compound, space group, system, theory, remark, result
Ga-for-Al substitution at the (10-10) 180° domain wall of wurtzite-structure AlN, -, "the zigzag inversion boundary IDB*, charge 0, one defect per 185 Å² of wall, wall moving held flat", LDA on r2SCAN+rVV10 geometries, not checked against measurements, "E_b (wall step through the defect, easier direction) 5.827 eV; barrier to the wall stepping through the defect in the less favourable direction 5.844 eV; overall barrier to wall passage through the defect, lower-barrier direction 5.890 eV; overall activation energy for the domain wall to cross the defect, harder direction 5.891 eV; pristine-wall migration barrier for the same area of wall 5.791 eV"
Al2O3 (amorphous) on In2O3(001) (bixbyite), -, model's 6 Al atoms bonded to six O in the amorphous Al2O3 in a stack, PBEsol on HSE06 geometries, atoms' shifts narrowly missed their lab check; one small model of the interface; the frozen core made Al's shifts 12% off in test molecules, "mean initial-state Al 2p BE shift vs. the mean line inside the a-Al2O3 -0.26 eV; minimum initial-state ΔBE(Al 2p) vs. mean line in the a-Al2O3 interior -0.64 eV; Al 2p ΔBE_max (initial state, vs. a-Al2O3 interior mean) 0.39 eV"
beta-Ga2O3, C2/m, "Be atom occupying a Ga lattice site, in its lowest form at each charge", DFT-HSE06, not checked against measurements, "minimum eigenvalue of the elastic dipole tensor P(q = -1), electron chemical potential at the VBM (positive for a defect that expands the host) -9.4 eV; middle eigenvalue of the elastic dipole tensor, charge state -1, E_F at the valence band maximum (positive for lattice expansion) -8.7 eV; largest eigenvalue of the defect force-dipole tensor at charge -1, with the Fermi level at the valence band edge (positive when the defect expands the lattice) -6.6 eV"
amorphous InGaZnO4 generated with a cooling rate of 3 K/ps, -, "Zn atom (neighbours O at 1.94, 1.96, 2.11, 2.18 and 2.39 Å; nearest metal Ga at 2.87 Å; 2.77 Å from the defect) at interstitial H (charge 0; as H on metal; nearest metals Zn at 1.8 Å, Zn at 1.9 Å, Ga at 2.5 Å, Zn at 2.8 Å and Ga at 3.2 Å)", LAK on r2SCAN geometries, a learned potential made the glass; the structure isn't a minimum in HSE06; the isotropic part lacks core polarization; this form is never the stable one in HSE06, isotropic HFCC of ⁶⁷Zn -9.9 MHz; principal value of A(⁶⁷Zn) with the smallest magnitude -9.7 MHz; intermediate-magnitude principal component of the zinc-67 hyperfine interaction -9.9 MHz; ⁶⁷Zn hyperfine coupling A_zz (largest-magnitude principal value) -10.2 MHz
BBB adsorbed on Al-terminated γ-TiAl(110), -, -, rev-vdW-DF2, this method missed its lab check, formation energy ΔE_f with respect to gaseous BH3 and H2 -2.94 eV
AlH2Cp adsorbed on Al-terminated θ-CuAl2(001), -, -, detailed balance with unit sticking on rev-vdW-DF2, this method missed its lab check on binding energies, log10 k_des(200 °C) in s⁻¹ -0.5; log10 k_des(300 °C) in s⁻¹ 2.6; log10 k_des(400 °C) in s⁻¹ 4.7
gas-phase negative ion formation via e⁻ + AlH2(NH2) → AlH(NH2) + H⁻, -, -, PBE0-D3(BJ)//ωB97X-D3(BJ), not checked against measurements, 0 K thermochemical threshold energy 2.85 eV
monoclinic (P21/c) ZrO2, -, "clamped to the polar phase's (111) plane at -1% biaxial strain, in its own lowest orientation", HSE06 on r2SCAN+rVV10 geometries, not checked against measurements; the monoclinic phase is strongly distorted, total energy relative to the ferroelectric orthorhombic (Pca2_1) film 1.1 meV per formula unit
a single Ru adatom on W(110) with Cr in a quarter of its top layer, -, -, transition-state theory on RPBE with PBEsol's prefactor, not checked against measurements; the slab's magnetism may be an artefact; the added element's arrangement is assumed, "surface-diffusion hop rate per path, lowest-barrier direction, 25 °C 0.00039 s⁻¹; surface-diffusion hop rate per path, lowest-barrier direction, 100 °C 0.55 s⁻¹; surface-diffusion hop rate per path, lowest-barrier direction, 250 °C 2100 s⁻¹; surface-diffusion hop rate per path, lowest-barrier direction, 400 °C 210000 s⁻¹"
c-Si, -, "substitutional Y atom, net spin 0 μB at charge +1 and 1 μB at charge 0", HISS, "one vibration describes it poorly; from an extrapolated curve; such barriers missed their lab check, and real ones can be far lower", "classical activation energy for hole capture at charge 0, from the CC diagram 0.01 eV"
α-quartz SiO2(10-10) with 7.6 vicinal silanols per nm², -, "etch step (*O)3Si(OH) + HF(g) + HF(g) → (*O)3SiF + HF(g) + H2O(g) (HF replacing OH, with a second HF as the proton's relay), 1.31 nm² cell", HSE06-D3(BJ)//r2SCAN+rVV10 with a CCSD(T) cluster correction, r2SCAN+rVV10 missed its lab check on barriers, "activation energy from the adsorbed state 1.07 eV; energy of the transition state with respect to the infinitely separated reactants 0.08 eV; E_a,rev (from adsorbed products) 1.00 eV; overall barrier height (greatest energy of any state above any preceding one, desorption steps included) 1.15 eV"
bare bixbyite Y2O3(111), -, "reaction Y(hfac)2* + Hhfac(g) → Y(hfac)3* + H* (on O) at a top Y atom (originally bonded to 5 O), 1.94 nm² cell", RPBE//r2SCAN+rVV10, not checked against measurements; a state may be metastable, energy change on ligand uptake -0.49 eV
amorphous In-Ga-Zn-O (In:Ga:Zn = 1:1:2), -, "Zn atom (bonded to 3 O and 1 H; to 4 O without the defect; 1.88 Å from the defect) at an O vacancy holding one H (charge +1; as H on metal; the missing O was bonded to 1 In, 1 Ga and 2 Zn; nearest metals Zn at 1.9 Å, Ga at 1.9 Å, In at 2.2 Å, Zn at 2.4 Å and In at 3.4 Å)", DFT-r2SCAN, such values missed their lab check; a learned potential made the glass, ⁶⁷Zn NMR quadrupolar coupling parameter C_Q 30.7 MHz; quadrupolar asymmetry 0.89
gaseous BMe2(OCH2CF3), -, "name: dimethyl(2,2,2-trifluoroethoxy)borane", ωB97M-V//ωB97X-D3(BJ), -, cation energy change on optimisation from the neutral molecule's geometry -0.82 eV
NH2* → NH* + H* on the N-terminated ε-TaN(10-11) surface, -, -, rev-vdW-DF2, -, breaking N-H bond distance at the TS 1.44 Å; magnitude of the TS imaginary frequency with the slab atoms held fixed 1358 cm-1; net adsorbate charge at the transition state from Bader analysis -1.05 e; ΔZPE‡ (forward) -0.19 eV
gas-phase reaction Hf(OMe)4 + H2O → Hf(OH)(OMe)3 + MeOH, -, -, CCSD(T)//PBE0-D3(BJ), not checked against measurements; the saddle lies below the separated products; the reactants first form a complex; the barrier from the reactants' complex may be much higher, "Δ‡H (one step, 298 K, from separated reactants) -5.9 kJ/mol"